monoclinic In7P6Sb (Cm, no. 8), cadmium-on-indium substitution (site 5 of 7), 1-in-21 replacement by r2SCAN -> substitution energy 0.3 eV
trigonal TaPtS2Se2 (P3m1, no. 156), iron-on-tantalum substitution, 1-in-4 replacement by LDA (remark: doubtful: it includes the strain energy of another functional's geometry) -> substitution energy 1.6 eV
Sn2Ge9Si5 (Cm), Bi substituting for Ge (site 2 of 9), 1 in 27 by SevenNet-l3i5 (machine-learned potential) -> substitution energy 1.0 eV
orthorhombic TaW3S2Se6 (Pmm2, no. 25), chlorine-on-selenium substitution (site 1 of 3), 1-in-12 replacement by optB88-vdW (remark: doubtful: it includes the strain energy of another functional's geometry) -> substitution energy 0.1 eV
As3Se4, antimony-on-arsenic substitution (site 1 of 2) in a sheet, 1-in-12 replacement by r²SCAN+SOC (remark: doubtful: it includes the strain energy of another functional's geometry) -> substitution energy -0.2 eV
hexagonal titanium (Ti) (P6/mmm, no. 191), substitutional strontium atom (11-fold site), 1-in-36 replacement by r2SCAN -> substitution energy 3.5 eV
tetragonal Ba2PdAu3Zn4 (P-4m2, no. 115), gallium-on-gold substitution (4-fold site), 1-in-12 replacement by LDA (remark: doubtful: it includes the strain energy of another functional's geometry) -> substitution energy 0.3 eV
rhombohedral SrTl2SnCl6 (R3, no. 146), selenium-on-chlorine substitution (site 2 of 2), 1-in-18 replacement by MACE-MPA-0 (machine-learned potential) -> substitution energy 2.0 eV
Pb3CdS4 (Imm2), Ag substituting for Pb (5-fold site), 1 in 9 by r2SCAN (remark: doubtful: it includes the strain energy of another functional's geometry) -> substitution energy 1.6 eV
tetragonal Ca3In12Sn (P4/mmm, no. 123), lead-on-indium substitution (site 3 of 5), 1-in-24 replacement by HSE06 -> substitution energy 0.0 eV
A15 V3Sb, lead-on-antimony substitution, 1-in-8 replacement by r2SCAN -> substitution energy 1.7 eV
rhombohedral VTe2H (R3m, no. 160), niobium-on-vanadium substitution, 1-in-13 replacement by HSE06+D3(BJ) (remark: doubtful: it includes the strain energy of another functional's geometry) -> substitution energy -0.8 eV